Formula	Case	Method	Remark	¹⁷O C_Q [MHz]	Electric-field-gradient (EFG) asymmetry η
non-crystalline InGaZnO₄	O atom (bonded to 1 In, 1 Ga and 1 Zn; 3.73 Å from the defect) at an O vacancy (charge 0; the missing O was bonded to 1 In and 3 Zn; nearest metals In at 1.5 Å, Zn at 2.0 Å, Zn at 2.1 Å, Zn at 2.2 Å and Ga at 3.9 Å)	DFT (r2SCAN)	such values missed their lab check; a learned potential made the glass	3.49	0.59